Relaxed structures from a DFT study of P on Sb's site at the Ga core of the 90° Shockley partial in GaSb (F-43m)

They can include metastable forms and reference structures, such as a clean host or a free molecule. Learned potentials proposed many of the starting structures, and made any amorphous part.

The defect in the dipole's cell (Ga288PSb287, charge -2), relaxed in r2SCAN:
576
Lattice="21.2393 -21.3152 0.0118 23.7565 21.3152 -0.032 0 0 17.3492" pbc="T T T"
Sb 22.115 -18.208 0.015
Ga 24.59 -17.309 0.014
Sb 24.484 -14.652 0.011
Sb 16.963 -14.646 0.011
Ga 19.473 -13.756 0.016
Ga 26.953 -13.724 0.009
Sb 11.879 -11.093 0.02
Sb 19.441 -11.091 0.013
Sb 26.918 -11.083 0.006
Ga 14.397 -10.176 0.003
Ga 21.951 -10.207 0.012
Sb 29.422 -7.568 0.001
Sb 21.987 -7.547 0.015
Ga 24.496 -6.653 0.013
Ga 31.914 -6.71 0.019
Ga 9.304 -6.617 0.014
Ga 16.983 -6.646 0.007
Sb 31.953 -4.069 0.012
Sb 9.214 -3.953 0.019
Sb 17.113 -3.988 -0.005
Sb 24.616 -3.993 0.016
Ga 4.151 -3.104 0.016
Ga 19.66 -3.109 0.014
Ga 27.131 -3.097 0.012
Sb 19.986 -0.46 0.034
Ga 1.236 0.449 0.029
Ga 22.516 0.448 0.025
Sb 38.33 3.041 0
Sb 22.845 3.097 0.013
Sb 15.48 3.21 0.024
Ga 33.071 3.92 0.031
Ga 17.964 4.035 0.017
Ga 25.375 4 0.013
Ga 40.822 4.003 -0.009
Sb 33.092 6.613 -0.001
Sb 18.053 6.671 0.012
Sb 25.496 6.66 0.007
Ga 28.022 7.541 0.009
Ga 35.627 7.52 -0.007
Ga 20.537 7.559 0.004
Sb 13.117 10.189 -0.008
Sb 20.567 10.208 0.002
Sb 28.061 10.208 0
Ga 15.616 11.017 0.004
Ga 23.056 11.107 -0.006
Ga 30.579 11.097 0.006
Sb 15.599 13.642 0.018
Sb 23.021 13.763 -0.012
Sb 30.555 13.768 -0.007
Ga 18.049 14.595 -0.02
Ga 25.513 14.656 -0.013
Sb 25.412 17.313 -0.021
Ga 20.401 18.189 -0.02
Ga 34.453 -3.283 0.122
Sb 3.775 -0.448 0.089
Ga 8.6 0.419 0.07
Ga 14.895 0.652 0.417
Sb 34.903 -0.69 0.47
Ga 12.649 0.599 1.568
Sb 13.236 -3.803 2.003
Sb 37.503 -0.641 2.043
Ga 13.165 -6.508 2.116
Ga 15.872 -3.055 2.141
Ga 42.53 0.464 2.141
Sb 11.857 3.129 2.075
Ga 7.036 4.045 2.134
Ga 9.413 7.591 2.104
Sb 21.653 17.288 2.146
Ga 24.121 18.194 2.145
Sb 18.375 -18.199 2.181
Ga 20.863 -17.296 2.184
Sb 20.748 -14.642 2.18
Sb 28.189 -14.629 2.162
Ga 15.646 -13.8 2.181
Ga 23.24 -13.753 2.177
Sb 15.647 -11.106 2.173
Sb 23.203 -11.097 2.177
Sb 30.622 -11.097 2.151
Ga 33.115 -10.267 2.171
Ga 10.623 -10.156 2.193
Ga 18.173 -10.209 2.185
Ga 25.694 -10.196 2.178
Sb 33.102 -7.642 2.183
Sb 10.637 -7.451 2.18
Sb 18.215 -7.535 2.193
Sb 25.725 -7.545 2.18
Ga 35.602 -6.873 2.212
Ga 20.745 -6.657 2.187
Ga 28.22 -6.656 2.172
Sb 5.46 -3.967 2.194
Sb 20.873 -3.994 2.197
Sb 28.323 -4.002 2.181
Ga 37.977 -3.247 2.16
Ga 23.405 -3.093 2.189
Ga 30.828 -3.137 2.195
Ga 7.968 -3.018 2.235
Sb 31.085 -0.481 2.202
Sb 23.75 -0.445 2.186
Ga 18.874 0.441 2.24
Ga 26.326 0.447 2.16
Ga 5.069 0.461 2.245
Sb 34.267 3.007 2.23
Sb 4.593 3.105 2.173
Sb 19.134 3.093 2.184
Sb 26.639 3.101 2.168
Ga 36.92 3.837 2.162
Ga 21.634 3.996 2.182
Ga 29.215 3.953 2.182
Ga 14.262 4.143 2.157
Sb 29.297 6.635 2.167
Sb 36.878 6.556 2.156
Sb 21.755 6.653 2.172
Sb 14.341 6.754 2.177
Ga 31.842 7.505 2.194
Ga 16.838 7.554 2.18
Ga 24.257 7.558 2.173
Sb 16.851 10.186 2.185
Sb 24.302 10.219 2.166
Sb 31.869 10.205 2.171
Ga 19.324 11.091 2.168
Ga 26.808 11.116 2.165
Sb 19.286 13.738 2.162
Sb 26.788 13.779 2.16
Ga 21.76 14.637 2.157
Ga 29.296 14.685 2.165
Sb 23.792 20.854 2.152
Sb 35.577 -4.273 2.27
Sb 16.379 -0.447 2.293
Sb 7.653 -0.36 2.393
Ga 33.544 0.426 2.404
P 12.706 -0.364 3.899
Ga 12.181 -2.746 4.199
Ga 38.743 0.402 4.217
Sb 16.963 -14.658 4.344
Sb 24.484 -14.646 4.347
Ga 19.473 -13.764 4.347
Ga 26.963 -13.751 4.341
Sb 19.446 -11.102 4.346
Sb 26.921 -11.101 4.342
Ga 14.387 -10.157 4.329
Ga 21.955 -10.213 4.346
Ga 29.403 -10.212 4.327
Sb 21.996 -7.554 4.348
Sb 29.416 -7.573 4.341
Sb 14.412 -7.458 4.303
Ga 31.905 -6.72 4.347
Ga 24.501 -6.649 4.348
Sb 24.63 -3.995 4.349
Sb 9.476 -3.711 4.348
Ga 4.117 -3.116 4.35
Sb 34.921 -0.693 4.314
Sb 41.313 -0.457 4.281
Ga 1.252 0.46 4.332
Sb 15.396 3.05 4.282
Sb 22.863 3.102 4.343
Sb 38.304 3.054 4.32
Sb 8.22 3.211 4.334
Ga 17.889 3.952 4.34
Ga 25.396 4.002 4.338
Ga 40.812 3.991 4.31
Ga 10.67 4.128 4.251
Sb 18.019 6.614 4.343
Sb 25.516 6.67 4.332
Sb 10.653 6.751 4.264
Ga 20.509 7.522 4.338
Ga 35.623 7.499 4.333
Ga 13.127 7.612 4.343
Ga 28.043 7.565 4.329
Sb 13.119 10.233 4.343
Sb 20.552 10.178 4.331
Sb 28.095 10.243 4.326
Ga 23.04 11.088 4.334
Ga 30.621 11.161 4.331
Sb 23.009 13.746 4.327
Sb 30.64 13.859 4.323
Ga 18.051 14.617 4.337
Ga 25.499 14.642 4.324
Sb 25.388 17.298 4.317
Ga 20.414 18.205 4.311
Sb 22.124 -18.201 4.351
Ga 24.598 -17.297 4.352
Sb 11.879 -11.11 4.352
Ga 16.96 -6.609 4.36
Ga 9.412 -6.443 4.351
Sb 31.924 -4.09 4.382
Sb 39.211 -4.054 4.35
Sb 17.044 -3.939 4.373
Ga 34.393 -3.252 4.404
Ga 19.618 -3.093 4.359
Ga 27.141 -3.093 4.359
Sb 3.761 -0.456 4.353
Sb 19.976 -0.446 4.443
Sb 27.477 -0.45 4.363
Ga 14.97 0.358 4.385
Ga 22.526 0.45 4.374
Sb 30.436 3.046 4.375
Ga 33.043 3.878 4.427
Sb 33.089 6.582 4.385
Ga 15.622 11.043 4.362
Sb 15.603 13.665 4.383
Ga 30.032 0.385 4.485
Ga 8.851 0.636 4.622
Ga 11.193 0.576 5.511
Sb 11.834 3.088 6.352
Ga 9.427 7.59 6.45
Sb 18.356 -18.206 6.516
Ga 20.851 -17.307 6.52
Sb 20.74 -14.648 6.52
Sb 28.191 -14.611 6.521
Ga 15.68 -13.759 6.508
Ga 23.236 -13.759 6.519
Sb 15.663 -11.08 6.493
Sb 23.198 -11.101 6.518
Sb 30.635 -11.089 6.492
Ga 10.621 -10.16 6.516
Ga 18.187 -10.205 6.511
Ga 25.69 -10.198 6.509
Ga 33.119 -10.224 6.518
Sb 33.114 -7.598 6.523
Sb 10.634 -7.456 6.514
Sb 18.227 -7.541 6.51
Sb 25.722 -7.546 6.517
Ga 20.752 -6.662 6.513
Ga 28.218 -6.653 6.511
Ga 13.16 -6.515 6.47
Sb 5.447 -3.992 6.502
Sb 20.876 -4.005 6.511
Sb 28.325 -4.007 6.526
Sb 13.214 -3.806 6.459
Ga 23.404 -3.103 6.512
Ga 37.978 -3.131 6.506
Ga 7.945 -3.032 6.484
Ga 30.79 -3.03 6.526
Sb 23.734 -0.454 6.525
Sb 31.476 -0.492 6.52
Sb 37.699 -0.479 6.462
Ga 4.895 0.461 6.54
Ga 26.246 0.463 6.507
Ga 42.539 0.456 6.454
Sb 4.594 3.12 6.509
Sb 19.109 3.084 6.512
Sb 26.616 3.111 6.513
Ga 36.992 3.934 6.512
Ga 14.297 4.004 6.462
Ga 21.625 3.982 6.505
Ga 29.176 4.001 6.514
Ga 7.041 4.066 6.518
Sb 21.751 6.645 6.504
Sb 36.93 6.62 6.499
Sb 14.329 6.653 6.486
Sb 29.277 6.668 6.508
Ga 16.815 7.522 6.51
Ga 24.258 7.544 6.5
Ga 31.818 7.537 6.525
Sb 16.843 10.162 6.525
Sb 24.301 10.206 6.498
Sb 31.86 10.225 6.506
Ga 19.323 11.064 6.5
Ga 26.808 11.1 6.495
Sb 19.296 13.71 6.491
Sb 26.782 13.763 6.488
Ga 21.763 14.642 6.495
Ga 29.288 14.663 6.484
Sb 21.66 17.298 6.485
Ga 24.131 18.206 6.489
Sb 23.839 20.871 6.487
Ga 35.602 -6.769 6.556
Sb 35.577 -4.146 6.581
Ga 15.81 -3.007 6.57
Sb 7.387 -0.411 6.575
Ga 18.624 0.45 6.576
Sb 34.466 2.992 6.581
Sb 16.004 -0.348 6.728
Ga 35.077 0.358 6.727
Sb 11.119 -0.398 8.123
Ga 29.985 0.385 8.493
Ga 10.693 4.058 8.542
Sb 14.431 -7.495 8.625
Sb 39.211 -4.096 8.646
Ga 11.717 -2.982 8.55
Sb 41.411 -0.468 8.65
Ga 38.927 0.428 8.579
Sb 10.654 6.695 8.6
Ga 13.13 7.561 8.648
Sb 22.122 -18.207 8.69
Ga 24.595 -17.307 8.689
Sb 16.965 -14.64 8.683
Sb 24.489 -14.65 8.686
Ga 19.475 -13.753 8.689
Ga 26.956 -13.719 8.68
Sb 11.872 -11.101 8.688
Sb 19.44 -11.09 8.687
Sb 26.922 -11.077 8.679
Ga 14.391 -10.182 8.659
Ga 21.95 -10.207 8.685
Ga 29.411 -10.199 8.66
Sb 29.429 -7.558 8.677
Sb 21.982 -7.549 8.69
Ga 24.488 -6.655 8.685
Ga 31.919 -6.691 8.692
Ga 9.307 -6.609 8.686
Ga 16.976 -6.647 8.678
Sb 31.95 -4.05 8.684
Sb 17.103 -3.987 8.679
Sb 24.6 -4 8.691
Sb 9.221 -3.945 8.681
Ga 4.163 -3.098 8.687
Ga 19.651 -3.11 8.683
Ga 27.106 -3.094 8.674
Sb 19.972 -0.461 8.674
Sb 27.433 -0.451 8.668
Ga 8.648 0.436 8.72
Ga 1.279 0.454 8.716
Ga 22.495 0.452 8.665
Sb 30.418 3.042 8.662
Sb 8.266 3.108 8.658
Sb 22.842 3.099 8.68
Sb 38.339 3.051 8.672
Sb 15.508 3.23 8.677
Ga 33.03 3.86 8.697
Ga 17.986 4.05 8.683
Ga 25.373 4.001 8.678
Ga 40.83 4.014 8.662
Sb 33.083 6.573 8.678
Sb 18.064 6.682 8.68
Sb 25.496 6.662 8.677
Ga 28.02 7.547 8.679
Ga 35.61 7.509 8.657
Ga 20.548 7.564 8.675
Sb 13.123 10.19 8.653
Sb 20.574 10.212 8.673
Sb 28.061 10.213 8.672
Ga 15.61 11.051 8.689
Ga 23.063 11.108 8.667
Ga 30.581 11.099 8.678
Sb 15.585 13.685 8.715
Sb 23.029 13.764 8.661
Sb 30.559 13.771 8.663
Ga 18.056 14.581 8.655
Ga 25.521 14.659 8.66
Sb 25.423 17.316 8.653
Ga 20.407 18.18 8.658
Ga 34.452 -3.283 8.808
Sb 3.823 -0.439 8.767
Ga 14.944 0.67 9.034
Sb 34.921 -0.697 9.247
Ga 12.653 0.659 10.009
Sb 37.563 -0.641 10.574
Sb 13.224 -3.856 10.676
Sb 11.871 3.148 10.7
Sb 28.193 -14.624 10.831
Ga 15.641 -13.797 10.849
Sb 15.639 -11.102 10.84
Sb 30.631 -11.105 10.818
Ga 33.129 -10.283 10.835
Sb 33.116 -7.66 10.838
Sb 10.632 -7.465 10.849
Ga 28.211 -6.665 10.843
Ga 13.169 -6.544 10.768
Sb 28.3 -4.011 10.842
Ga 37.997 -3.246 10.822
Ga 15.853 -3.049 10.825
Sb 31.009 -0.473 10.777
Ga 26.201 0.461 10.821
Ga 42.547 0.473 10.823
Sb 4.599 3.099 10.846
Sb 26.612 3.104 10.848
Ga 36.914 3.843 10.827
Ga 29.191 3.966 10.841
Ga 7.035 4.052 10.802
Ga 14.281 4.144 10.813
Sb 29.283 6.641 10.845
Sb 36.87 6.56 10.823
Sb 21.759 6.654 10.846
Sb 14.349 6.755 10.844
Ga 9.423 7.581 10.767
Ga 16.845 7.558 10.848
Ga 24.259 7.559 10.845
Sb 24.304 10.22 10.84
Sb 31.864 10.194 10.843
Ga 19.331 11.088 10.843
Ga 26.809 11.118 10.839
Sb 19.294 13.734 10.837
Sb 26.791 13.781 10.834
Ga 21.769 14.635 10.832
Ga 29.3 14.686 10.836
Sb 21.664 17.287 10.821
Ga 24.132 18.195 10.82
Sb 23.809 20.856 10.833
Sb 18.383 -18.192 10.851
Ga 20.873 -17.295 10.858
Sb 20.749 -14.642 10.853
Ga 23.242 -13.755 10.852
Sb 23.2 -11.1 10.85
Ga 10.617 -10.165 10.861
Ga 18.166 -10.211 10.857
Ga 25.69 -10.201 10.851
Sb 25.715 -7.55 10.851
Sb 18.203 -7.537 10.866
Ga 35.594 -6.817 10.927
Ga 20.732 -6.659 10.859
Sb 5.466 -3.963 10.866
Sb 20.853 -3.996 10.871
Ga 23.379 -3.097 10.856
Ga 30.797 -3.135 10.857
Ga 7.975 -3.017 10.896
Sb 16.403 -0.436 10.937
Sb 23.662 -0.443 10.862
Ga 18.893 0.439 10.891
Ga 5.125 0.459 10.924
Sb 34.262 2.984 10.922
Sb 19.141 3.094 10.854
Ga 21.637 3.997 10.854
Ga 31.833 7.494 10.859
Sb 16.856 10.189 10.852
Sb 35.563 -4.192 10.997
Sb 7.728 -0.349 11.074
Ga 33.488 0.411 11.174
Sb 12.65 -0.378 12.555
Ga 12.074 -2.974 12.902
Sb 41.247 -0.463 12.914
Ga 38.668 0.437 12.852
Ga 10.669 4.108 12.9
Sb 10.656 6.734 12.929
Sb 22.126 -18.205 13.027
Ga 24.602 -17.307 13.027
Sb 24.481 -14.657 13.02
Sb 16.959 -14.649 13.016
Ga 19.473 -13.765 13.019
Ga 26.959 -13.767 13.015
Sb 11.875 -11.11 13.024
Sb 19.441 -11.103 13.019
Sb 26.907 -11.123 13.015
Ga 29.393 -10.26 12.999
Ga 14.386 -10.159 13.004
Ga 21.95 -10.216 13.018
Sb 21.984 -7.557 13.02
Sb 29.382 -7.627 13.008
Sb 14.404 -7.464 12.979
Ga 31.88 -6.844 13.006
Ga 24.488 -6.658 13.018
Ga 16.951 -6.61 13.035
Ga 9.387 -6.503 13.028
Sb 31.869 -4.23 12.999
Sb 39.212 -4.061 13.018
Sb 24.604 -4.002 13.017
Sb 17.036 -3.938 13.05
Sb 9.414 -3.794 13.029
Ga 4.122 -3.115 13.023
Ga 19.61 -3.09 13.038
Ga 27.109 -3.105 13.008
Sb 3.777 -0.454 13.021
Sb 27.36 -0.451 13.008
Ga 29.866 0.425 12.955
Ga 1.261 0.458 13.012
Sb 15.426 3.094 12.961
Sb 22.849 3.101 13.026
Sb 30.418 3.053 13.037
Sb 38.31 3.085 12.981
Sb 8.207 3.218 13.006
Ga 17.915 3.973 13.016
Ga 25.379 4.006 13.015
Ga 40.829 4.001 12.979
Sb 18.034 6.625 13.013
Sb 25.506 6.671 13.012
Ga 20.521 7.53 13.014
Ga 35.618 7.501 13.003
Ga 13.13 7.596 13.015
Ga 28.032 7.563 13.006
Sb 13.12 10.218 13.016
Sb 20.559 10.183 13.009
Sb 28.084 10.236 13.004
Ga 15.623 11.026 13.031
Ga 23.046 11.091 13.009
Ga 30.608 11.143 13.001
Sb 23.014 13.748 13.003
Sb 30.62 13.832 12.997
Ga 18.054 14.606 13.011
Ga 25.504 14.643 13
Sb 25.394 17.299 12.993
Ga 20.411 18.199 12.981
Sb 19.949 -0.442 13.13
Ga 15.136 0.421 13.085
Ga 22.492 0.452 13.07
Ga 33.046 3.882 13.103
Sb 33.081 6.584 13.06
Sb 15.609 13.649 13.056
Ga 34.29 -3.302 13.16
Ga 8.815 0.656 13.381
Sb 33.784 -0.704 13.626
Ga 11.091 0.655 14.421
Sb 31.178 -0.665 14.971
Sb 37.69 -0.493 15.092
Ga 42.469 0.449 15.116
Sb 11.817 3.15 15.054
Ga 14.302 4.003 15.15
Ga 9.432 7.562 15.128
Sb 23.794 20.869 15.142
Sb 18.349 -18.206 15.189
Ga 20.848 -17.313 15.193
Sb 20.733 -14.654 15.193
Sb 28.188 -14.615 15.2
Ga 23.23 -13.769 15.191
Ga 15.693 -13.741 15.188
Sb 15.665 -11.065 15.175
Sb 23.187 -11.112 15.19
Sb 30.634 -11.115 15.169
Ga 33.118 -10.251 15.196
Ga 10.619 -10.171 15.194
Ga 18.19 -10.199 15.187
Ga 25.679 -10.22 15.183
Sb 25.698 -7.57 15.188
Sb 33.108 -7.628 15.202
Sb 10.631 -7.474 15.195
Sb 18.227 -7.537 15.184
Ga 35.6 -6.811 15.224
Ga 20.752 -6.658 15.19
Ga 28.194 -6.706 15.179
Ga 13.163 -6.551 15.17
Sb 28.253 -4.062 15.184
Sb 5.432 -4.007 15.182
Sb 20.878 -4.001 15.188
Sb 13.208 -3.861 15.159
Ga 30.746 -3.265 15.156
Ga 37.954 -3.158 15.166
Ga 7.927 -3.059 15.178
Ga 23.405 -3.101 15.192
Ga 15.8 -3.005 15.241
Sb 23.728 -0.452 15.216
Ga 4.867 0.452 15.231
Ga 26.241 0.471 15.201
Sb 4.594 3.113 15.188
Sb 19.104 3.083 15.198
Sb 26.607 3.116 15.19
Ga 21.619 3.982 15.191
Ga 29.164 3.997 15.179
Ga 37.029 3.976 15.192
Ga 7.04 4.066 15.199
Sb 21.748 6.644 15.186
Sb 14.328 6.652 15.168
Sb 29.274 6.665 15.182
Sb 36.943 6.651 15.17
Ga 16.819 7.509 15.182
Ga 24.254 7.543 15.182
Ga 31.812 7.545 15.197
Sb 16.85 10.145 15.19
Sb 24.297 10.204 15.177
Sb 31.854 10.226 15.179
Ga 19.323 11.066 15.176
Ga 26.803 11.095 15.174
Sb 19.296 13.714 15.17
Sb 26.775 13.756 15.167
Ga 21.762 14.645 15.167
Ga 29.28 14.65 15.162
Sb 21.657 17.303 15.159
Ga 24.128 18.208 15.16
Sb 35.565 -4.186 15.267
Sb 7.343 -0.445 15.279
Ga 18.635 0.445 15.291
Sb 34.507 3.053 15.263
Sb 16.023 -0.346 15.455
Ga 35.234 0.468 15.47
Sb 11.099 -0.389 16.965
Ga 11.706 -2.99 17.225
Ga 29.409 -10.21 17.333
Sb 14.435 -7.49 17.33
Sb 39.199 -4.077 17.323
Sb 27.543 -0.455 17.297
Sb 41.348 -0.466 17.325
Ga 30.136 0.441 17.281
Ga 38.82 0.385 17.316
Sb 8.26 3.098 17.337
Sb 30.469 3.09 17.318
Ga 10.686 4.055 17.26
Sb 10.649 6.69 17.3
Ga 13.124 7.561 17.332
